First-principles data

HSE gives F on O's site next to F on O's site in cubic Sc2O3 (Ia-3) (in its lowest form at each charge) (remark: the supercell may bias an open shell's anisotropy; not checked against measurements) a change in formation energy at a hydrostatic volume change of -1.5% (charge -1, Fermi level at the valence band top) of 131 meV, a change in formation energy at a hydrostatic volume change of +1.5% (charge -1, Fermi level at the valence band top) of -133 meV, a change in formation energy at -2% biaxial strain in the (001) plane in the most favourable orientation (charge -1, Fermi level at the valence band top) of 75 meV, a change in formation energy at +2% biaxial strain in the (001) plane in the most favourable orientation (charge -1, Fermi level at the valence band top) of -324 meV, a change in formation energy at -1% strain under uniaxial stress along [110] in the most favourable orientation (charge -1, Fermi level at the valence band top) of 1 meV and a change in formation energy at +1% strain under uniaxial stress along [110] in the most favourable orientation (charge -1, Fermi level at the valence band top) of -92 meV.
RPBE//rev-vdW-DF2 predicts that the elementary step SiHCl3* → SiHCl2* + Cl* on RuSi(110) (CsCl structure, Ru/Si termination) precovered with 7.2 Cl nm⁻² (slab cell with a surface area of 0.97 nm²) (remark: the surface itself rearranges; the layer rearranges into a higher form than its reference, and a lower one may exist; DFT didn't follow the whole path; the reactant is unbound in this method, so this means little) has an activation barrier from the adsorbed reactant of 2.73 eV.
ωB97M-V/SMD//B3LYP-D4 gives the aqueous cleavage of the Si-H bond of Si(OSiH3)3-H (a cluster model of silicon's native oxide) by HF with acetic acid (3 further explicit waters, etchant at 1 mol/L, its parts already together, associative path) (remark: this method missed its lab check) a Gibbs energy of the reactant complex relative to the separated reactants (25 °C) of 30.8 kJ/mol.
r²SCAN predicts that a substrate-free layer, 3.96 nm thick, parallel to the (010) plane of ZrSi2 (Cmcm, #63) (26-atomic-layer slab, both surfaces Si-terminated, unrelaxed spacing of 2.14 Å to the subsurface Zr layer, T = 300 K, transport along [001]) (remark: not checked against measurements) has a ballistic conductance per width (Fermi level shifted by -0.2 eV) of 19.2 G₀/nm, a ballistic conductance per width (Fermi level shifted by -0.1 eV) of 19.3 G₀/nm, a ballistic conductance per width (Fermi level shifted by +0.1 eV) of 20.1 G₀/nm and a ballistic conductance per width (Fermi level shifted by +0.2 eV) of 20.9 G₀/nm.
ωB97M-V/SMD//B3LYP-D4 with no outer waters predicts that the aqueous conversion of [Sn(C6H5O2)(H2O)2]⁺ (distorted seesaw, singlet, ligand bound by 1 phenolic O and 1 phenolic OH, protonated at coordinated phenolic O) to [Sn(C6H5O2)(H2O)]⁺ (trigonal pyramidal, singlet, ligand bound by 1 phenolic O and 1 phenolic OH, protonated at coordinated phenolic O) (balanced by liquid water; ligand, in any protonation state: catecholate) (remark: not checked against measurements) has a standard Gibbs energy change at 25 °C of 11.6 kJ/mol.
transition-state theory on PBEsol with r2SCAN+rVV10's prefactor predicts that an isolated Co adatom on Mo(110) whose top layer contains Zn at a fraction of 1/4 (remark: not checked against measurements; the added element's arrangement is assumed; the prefactor is assumed, and may be tenfold off) has a rate per path of exchange with a surface atom (25 °C) of 0.64 s⁻¹, a rate per path of exchange with a surface atom (100 °C) of 210 s⁻¹, a rate per path of exchange with a surface atom (250 °C) of 160000 s⁻¹ and a rate per path of exchange with a surface atom (400 °C) of 6.4e+06 s⁻¹.
rev-vdW-DF2 predicts that CF3C(O)O adsorbed on F-precovered Ir(111) with 7.8 F atoms per nm² (slab cell with a surface area of 1.03 nm²) has a shortest bond from adsorbate O to surface Ir of 2.06 Å, a O-C bond length within the adsorbate of 1.27 Å, a C-C bond length within the adsorbate of 1.55 Å and a longest C-F bond length within the adsorbate of 1.35 Å.
r²SCAN gives VN (Fm-3m, #225) (tensile axis ∥ [110], all other σij = 0) (remark: in r2SCAN the structure is unstable, or nearly so, even before it's strained) a strain energy (at 45% tensile strain) of 860.5 meV/atom and a strain energy (at 47.5% tensile strain) of 925.6 meV/atom.